| formula | case | method | remark | result |
|---|---|---|---|---|
| Cl at the Σ5 symmetric tilt grain boundary with [001] tilt axis and (210) GB plane in bcc Mo | interstitial site of lowest energy, 1 impurity atom per 0.89 nm² | DFT (r2SCAN) | this method missed its lab check | solute binding energy relative to a substitutional site in bulk Mo, negative if bound -1.98 eV |
| fluorine at the coincidence-lattice interface of molybdenum (110) with the nitrogen-terminated (111) face of TiN | 1 solute per 0.98 nm², 14:13 surface unit cell match, twist angle 0.8°, TiN strain 0.2% and -2.7% | RPBE | not checked against measurements; an idealized interface, with no sites tried inside the TiN | solute segregation energy to the lowest-energy site from a substitutional site in bulk Mo (negative if bound) -2.31 eV |